We ran DFT-r2SCAN on Fe3V13 in #38 and found that its atomic volume is 12.7 Å3/atom.

When Sr2SnO9P2 in #15 is calculated with DFT-r2SCAN, the electric field gradient Vzz at Sn is -23.0 ×10²¹ V/m² and the tin electric field gradient (EFG) asymmetry parameter is 0.04.

When Al5InCaBa4 in #187 is calculated with DFT-r2SCAN, the average interband ε₂ between 800 and 2500 nm is 29.

We ran r2SCAN+rVV10 on RbPSe2S in #71 and found that its ΔEf is -0.69 eV atom⁻¹.

When Pd4MgCa3 in #123 is calculated with DFT-r2SCAN, the absorption cross section per particle volume (C_abs/V) for a small sphere immersed in water, 400 to 700 nm is 37 μm²/μm³ and the absorption cross section per particle volume (C_abs/V) for a small sphere immersed in water, 700 to 1350 nm is 4.4 μm²/μm³.

We ran DFT-r2SCAN on IrNiLa in #12 and found that its free-carrier plasma energy without interband screening is 2.90 eV, its smallest eigenvalue of the unscreened plasma frequency tensor is 2.02 eV, its lowest plasmon energy ħω_pl is 11.54 eV, its αs (opaque sample) is 41 %, its light transmittance τv of a 10 nm layer is 18 % and its width of the photon-energy range with hyperbolic dispersion is 0.00 eV.

When RbAuSe2O8 in #2 is calculated with DFT-r2SCAN, the effective mass of electrons at an angle of 28° to [11−1] is 6.7 m_0, the effective mass of electrons at an angle of 13° to [011] is 12 m_0 and the effective mass of electrons at an angle of 32° to [1−11] is 37 m_0.

When La3CmO4Cl4 in #25 is calculated with r2SCAN shifted to the HSE06 gap, the refractive index along the a axis at 589 nm is 2.01, the index of refraction for b-polarized light (589 nm) is 2.01 and the refractive index n in the crystallographic c direction at λ = 589 nm is 1.98.

We ran DFT-r2SCAN on LaRu2SbN in Cmcm and found that its resistivity × MFP, worst axis is 34.2 ×10⁻¹⁶ Ω m².

We ran r2SCAN + SOC on IrRh2Co in #139 and found that its magnetocrystalline anisotropy coefficient is -5.02 MJ/m³ and its MCA energy is -1.7 meV per magnetic atom.

When Mo3V6Ti in #11 is calculated with DFT-r2SCAN, the mean atoms-in-molecules (AIM) basin volume for Ti is 11.7 Å^3, the mean atoms-in-molecules (AIM) basin volume for V is 12.6 Å^3 and the mean atoms-in-molecules (AIM) basin volume for Mo is 18.6 Å^3.

When InCdAgS3 in #8 is calculated with r2SCAN+rVV10, the Ag 4d orbital occupancy per atom is 9.8, the mean energy of the filled silver 4d states measured from the valence band edge is -3.05 eV, the Cd 4d orbital occupancy per atom is 10, the mean energy of the filled cadmium 4d states measured from the valence band edge is -8.41 eV, the In 5s orbital occupancy per atom is 0.9 and the mean energy of the filled indium 5s states measured from the valence band edge is -7.15 eV.